MoCu (P4/mmm) / r²SCAN / a-axis lattice constant 2.570 Å / c 4.109 Å / ρ_calc 9.761 g cm⁻³ / average nearest-neighbour interatomic distance 2.570 Å / minimum interatomic distance 2.570 Å
Nb3MoN4 (P-6m2), neutral Mo-on-Nb antisite (site 2 of 2), 32-atom cell / MS2 / electronic DOS in a window of about ±0.4 eV centered on the Fermi energy 0.386 states/eV per atom
Ca4GaP (P4/mmm), aluminum atom occupying a gallium lattice site, 25% Al / mBEEF / electronic DOS in a window of about ±0.4 eV centered on the Fermi energy 0.379 states/eV per atom
In2Al3P4Sb (Cm) / HSE / a-axis lattice constant 13.43 Å / lattice parameter b 4.089 Å / c 9.978 Å / ρ_calc 3.857 g cm⁻³ / average nearest-neighbour interatomic distance 2.431 Å / cell angle beta (conventional cell) 119.1 °